DFT results

Within r²SCAN with HSE06 band edges, interstitial H in CaC2O4 [Pmna] (in the growth that favours it most) is found to have an E_form (E_F at midgap) of 1.19 eV.

The (10-11) surface of barium zinc silicide BaZnSi [P63/mmc, no. 194] (top layer a half-occupied layer of Ba, then Zn) was studied in DFT-r2SCAN, where its surface energy σ equals 0.76 J/m².

Interstitial Fe in ceria (CeO2) [Fm-3m] was studied in r²SCAN with HSE06 band edges (remark: further charges may be stable), where its number of unpaired electrons in the +3 charge state equals 1, its number of unpaired electrons in the +2 charge state equals 4 and its number of unpaired electrons in the +1 charge state equals 3.

An oxygen atom occupying a nitrogen lattice site (ON) in Ca2GeSiN4 [I-4, no. 82] was studied in r²SCAN with HSE06 band edges, where its emission FWHM at room temperature for hole capture in charge state -1 equals 0.64 eV.

Within DFT-r2SCAN, the (110) surface of Sc11Si10 [I4/mmm] (ending in Sc4Si8 over Si and, on the other side, ending in Si over 4 Sc) is found to have a mean surface excess energy per unit area of 1.59 J/m² and an average of the principal surface stresses (mean of both faces, tension positive) of 1.0 N/m.

Within r²SCAN with HSE06 band edges, a silicon vacancy defect (VSi) in iron aluminum silicide Fe3Al2Si3 [P-1, no. 2] (2i, frac. coords. 0.28 0.04 0.53, growth conditions minimizing the defect's E_form) (remark: further charges may be stable) is found to have an E_form (E_F at midgap) of 0.97 eV.

A magnesium atom occupying a lithium lattice site (MgLi) in lithium hafnium fluoride Li2HfF6 [P-31m, no. 162] was studied in r²SCAN with HSE06 band edges (remark: further charges may be stable), where its emission FWHM at room temperature for hole capture in charge state 0 equals 0.82 eV.

A fluorine atom occupying a sulfur lattice site (FS) in Ag2MgGeS4 [I-4, no. 82] (at the defect's most favorable μ limit) was studied in r²SCAN with HSE06 band edges (remark: further charges may be stable), where its E_form (E_F at midgap) equals 1.74 eV.

Within r²SCAN+U, the (100) surface of gadolinium vanadium oxide Gd5V2O12 [C2, no. 5] (top layer 2 Gd, then 4 O) is found to have a perpendicular relaxation of the outermost gadolinium atoms away from the slab's central plane of -0.25 Å.

A carbon atom occupying an arsenic lattice site (CAs) in IrSbAs [P21/c, no. 14] (at the defect's most favorable μ limit) was studied in r²SCAN with HSE06 band edges (remark: further charges may be stable), where its E_form (E_F at midgap) equals 3.24 eV.

Within DFT-r2SCAN, the (10-10) surface of SrPdAs [P63/mmc] (ending in half a plane of Sr over PdAs) is found to have a vacuum work function of 2.62 eV.

S vacancy in ScInS3 [Cmc21] (site 4a at 0 0.27 0.27) was studied in DFT-HSE06 (remark: further charges may be stable), where its charge-state transition level (+2/0) referenced to the VBM equals 1.36 eV and its charge-state transition level (+2/0) under the CBM equals 1.32 eV.

A nitrogen atom occupying an oxygen lattice site (NO) in titanium tin oxide TiSn7O16 [Immm, no. 71] (position 8l, fractional coordinates 0, 0.19, 0.12, optimal growth conditions for incorporating the defect) was studied in r²SCAN with HSE06 band edges (remark: further charges may be stable), where its E_form (E_F at midgap) equals 2.83 eV.

Within DFT-r2SCAN, the (001) surface of CaBi2O4 [C2/m] (ending in O over Bi) is found to have a surface energy σ of 0.26 J/m².

A samarium atom occupying a bismuth lattice site (SmBi) in bismuth tantalum oxide BiTaO4 [Pnna, no. 52] was studied in r²SCAN with HSE06 band edges, where its number of unpaired non-4f electrons (q = +3) equals 1, its number of unpaired non-4f electrons (q = +2) equals 0.00 and its number of unpaired non-4f electrons (q = 0) equals 0.00.

Within DFT-HSE06, a fluorine vacancy defect (VF) in strontium magnesium zinc fluoride SrMgZnF6 [P-31c, no. 163] (remark: further charges may be stable) is found to have a charge-state transition level (+1/-1) referenced to the VBM of 5.92 eV and a charge-state transition level (+1/-1) under the CBM of 1.94 eV.

Within DFT-r2SCAN, the (105) surface of barium lutetium oxide Ba3Lu2O7 [I4/mmm, no. 139] (top layer O (out of 5 O), then Ba) is found to have a vacuum work function of 3.21 eV.

A nitrogen atom occupying an oxygen lattice site (NO) in barium zirconium oxide BaZrO3 [I4/mcm, no. 140] (lattice site 4a (0 0 0.25), growth environment most favourable for its incorporation) was studied in r²SCAN with HSE06 band edges, where its E_form (E_F at midgap) equals 1.43 eV.

V vacancy in LaV3O9 [P21/m] (site 2e at 0.74 0.25 0.35) was studied in r²SCAN with HSE06 band edges, where its number of unpaired electrons in the +1 charge state equals 0.00, its number of unpaired electrons in the 0 charge state equals 1, its number of unpaired electrons in the -1 charge state equals 2, its number of unpaired electrons in the -2 charge state equals 1, its number of unpaired electrons in the -3 charge state equals 0.00 and its number of unpaired electrons in the -5 charge state equals 0.00.

The (100) surface of intermetallic ScTi2Ga4 [I4/mmm, no. 139] (top layer 2 Ga, then ScTi2) was studied in DFT-r2SCAN, where its vacuum work function equals 4.60 eV.

The sulfur–vacancy complex (SP–VGa) in cubic GaP was studied in DFT-r2SCAN, where its lowest energy found relative to the nearest-neighbour configuration for defects 4.52 Å apart in charge state -2 equals 0.82 eV.

Within DFT-HSE06, the (01-12) surface of rhombohedral K2Sn2O3 (top layer a half-occupied layer of K2O, then Sn2O2, from the bulk band edges) is found to have a CBM depth below vacuum of 0.94 eV.

A hydrogen interstitial (H_{i}) in magnesium tantalum iridium antimonide MgTa2Ir3Sb3 [Cc, no. 9] (at the defect's most favorable μ limit) was studied in r²SCAN with HSE06 band edges, where its formation energy (charge +1, Fermi level at VBM) equals 0.84 eV and its formation energy (charge -1, Fermi level at VBM) equals 3.02 eV.

Within r²SCAN with HSE06 band edges, a fluorine atom occupying an oxygen lattice site (FO) in cubic BaSnO3 (at the defect's most favorable μ limit) (remark: further charges may be stable) is found to have an E_form (E_F at midgap) of -0.83 eV.